Calculations on the barium zinc silicide BaZnSi in P-6m2 with r2SCAN meta-GGA yield an E_f of -0.5 eV atom⁻¹.
Calculations on B2PSb in C2/m with RPA@r²SCAN (remark: doubtful: it includes the strain energy of another functional's geometry) yield an E_f of 0.9 eV atom⁻¹.
Calculations on the barium zirconium vanadium oxide BaZrV2O8 in P-3m1 with PBEsol+U yield a c33 of 99.76 GPa, a c44 of 24.00 GPa, a Voigt-Reuss-Hill Poisson ratio ν_VRH of 0.329, a polycrystalline longitudinal sound velocity of 5.227 km/s, a transverse sound velocity vt of the polycrystalline aggregate of 2.639 km/s and a θD from elastic constants of 346.1 K.
Calculations on ordered LaSn0.75Ge0.25 in Cm with BEEF-vdW (remark: doubtful: it includes the strain energy of another functional's geometry) yield an E_f of -0.8 eV atom⁻¹.
With DFT (PBEsol), we obtain for intermetallic AgAu4Sn in F-43m an electronic DOS in a window of about ±0.4 eV centered on the Fermi energy of 0.468 states/eV per atom and an ω_max(Γ) of the simulation cell of 227.1 cm-1.
Calculations on LuInC3N6 in R3 with DFT-LDA yield a mean electronic dielectric constant ε∞ of 4.116, a long-wavelength refractive index n∞ averaged over polarisation directions of 2.029 and a birefringence Δn (ne − no) of 0.585.
Calculations on the titanium tin platinum sulfide Ti2Sn2PtS10 in P-3m1 (at the lattice parameters of Zr2Sn2PtS10) with r²SCAN+rVV10 yield a lowest ω_opt(Γ) (< 0 if imaginary) of 13.16 cm-1.
Calculations on the thallium lithium iridium chloride Tl2LiIrCl6 in I4/m with HSE12s (remark: doubtful) yield an electron band mass of 0.75 m_0.